First-principles data

HfTiO4 in P21/m, (010) facet, slab thickness = 5.8 Å | HSE06 hybrid DFT | computed min. direct gap: 5.869 eV
CaF2-type CoSi2, zinc-for-cobalt substitution, 1 out of 8 | LAK | density of states N(E) averaged over approximately E_F ± 0.4 eV: 0.234 states/eV per atom
A15 Mo3Al, gallium-for-aluminum substitution, 1 out of 8 | PET-OMAD-S (machine-learned potential) | energy of substitution: 0.16 eV
As4Te3Se3, freestanding sheet | RPBE+D3 (remark: doubtful) | ionization potential: 4.52 eV
Ti2AlC MAX phase in P63/mmc, neutral Ti-on-Al antisite, 32-atom cell, from the pure elements | DFT (PBEsol) | formation enthalpy: 1.29 eV
Sn2GeSeTe2 in P3m1, neutral tin vacancy defect (next to 6 Te), 24-atom cell, chemical potentials of the pure elements | DFT (PBEsol) (remark: doubtful) | formation enthalpy: 0.83 eV
InTe in R3m | r²SCAN+D3(BJ) | hole eff. mass (directional harmonic avg.): 0.156 m₀ [experimental value: InTe (tetragonal, I4/mcm): hole mass = 0.26 m_e]
Sb2SeTe2 in R3m, neutral tellurium vacancy defect (3-fold site), 35-atom host supercell | PBE+D3(BJ) | computed HOMO-LUMO gap: 0.131 eV
Cu5Zn in P-3m1, (10-10) surface, 8.8 Å film | DFT (PBEsol) | electron work function: 4.54 eV
Li3PSeS3 in Cm | PBE+D3(BJ) | formation enthalpy: -0.97 eV atom⁻¹
anatase TiO2, (110) facet, slab thickness = 12.0 Å | RPBE | computed E_gap: 2.34 eV [experimental value: bulk TiO2 (anatase, I41/amd): band gap = 3.2 eV (bulk)]
Na4SnS4 in P-421c, (001) facet, slab thickness = 10.4 Å | DFT-LDA | ionization potential: 6.09 eV
InGaAl4N6 in Cm, neutral gallium interstitial, 24-atom cell, chemical potentials of the pure elements | DFT-LDA (remark: doubtful: it includes the strain energy of another functional's geometry) | formation enthalpy: 7.62 eV
La2BiO2 in I4/mmm, Pb substituting for Bi, 1 in 5 | PET-MAD-S 1.6 (machine-learned potential) | energy of substitution: 0.36 eV
TaSnS4 in P-3m1, neutral hydrogen in an interstitial position, 24-atom host supercell | PBE+D3(BJ) | density of states N(E) averaged over approximately E_F ± 0.4 eV: 0.240 states/eV per atom
GaAl6 in R-3m, Fe substituting for Al (site 2 of 3), 1 in 24 | PET-OMat-S (machine-learned potential) | energy of substitution: -0.21 eV